| Compound | System | Functional | Remark | Smallest bond length d(Si–Co) [Å] | Longest Si–Co bond length [Å] | Si-Si bond length (min) [Å] | Longest Si–Si bond length [Å] | Si–C(ads) bond length [Å] |
|---|---|---|---|---|---|---|---|---|
| bare CoSi₂(111) slab whose topmost trilayer is Si–Co–Si | surface Si atom (bonded to 3 Co and 3 Si, and to C of the adsorbate; level with the adsorbate-free surface's top heavy atom) beside reacted ZnMe2 (split into CH3Zn (on Co) and CH3 (on Si)), surface coverage 0.91 nm⁻² | r²SCAN+rVV10 | other products may be lower | 2.32 | 2.33 | 2.59 | 2.60 | 1.89 |